{"compound": "ferroelectric orthorhombic HfO2", "system": "Ti–vacancy defect pair (Ti_Hf–Va_Hf)", "method": "HSE", "remark": "Ti_Hf–v_Hf(-5) may not be converged; Ti_Hf–v_Hf can rearrange into a lower defect; v_Hf(-4) may not be converged; v_Hf can rearrange into a lower defect", "Eb for (Ti_Hf–Va_Hf)[5-] formed from Ti_Hf[-] + Va_Hf[4-] (positive = bound) [eV]": -0.40}